First-principles data

Compound	Symmetry	Method	Result
rhombohedral Co3 Ge3 Rh1 Sn3 Te6	R3, No. 146	HSE06	computed least direct gap 0.86 eV
monoclinic Ba1 F7 Nb1	P2_1/m, No. 11	r²SCAN+rVV10	net magnetic moment 0.00 μB/atom
monoclinic B1 H1 O2(10-1) slab	P2_1, No. 4	r2SCAN	ionization energy 8.51 eV
monoclinic Ag2 Ba1 Li1 Mg2 Sb4 Y1	P2_1/m, No. 11	r2SCAN	formation energy -0.74 eV/atom
tetragonal B15 H2 Nd2 Sr1	P4/mmm, No. 123	r2SCAN	least plasma energy over polarisations 0.08 eV; ratio of the second-greatest to the greatest of the three principal plasma energies 1; share of sunlight that a flat surface absorbs 50 %; transmittance of daylight through a film 10 nm thick 86 %; plasmonic quality −ε1/ε2 at 633 nm 0.00; reflectance at 633 nm 5 %
monoclinic N15 Nb5 O5 Ta2 Zr5	Cm, No. 8	r2SCAN	density 6.09 g/cm³; energy above competing phases 10 meV/atom; cohesive energy 6.92 eV/atom
monoclinic Bi1 O4 Sc1(110) slab	P2/c, No. 13	r2SCAN	surface energy 1.03 J/m2
monoclinic Pt1 Te5	P2_1/m, No. 11	r2SCAN	volume 33.3 Å³/atom